DFT-PBE predicts that pyrargyrite (Ag3SbS3) (R3c) has a magnetization M of 0.0 μB/atom.